DFT results

DFT (PBEsol) run on MgSeO in P213 (remark: doubtful) finished: mean electron effective mass = 1.06 electron masses
DFT (PBEsol) run on RbCs2P in Fm-3m finished: mean electron effective mass = 0.18 electron masses
mTASK run on B2BaBi2O7 in R32 finished: mean electron effective mass = 0.62 electron masses
r2SCAN meta-GGA run on Be2STe3Zn2 in Pmm2 finished: mean electron effective mass = 0.33 electron masses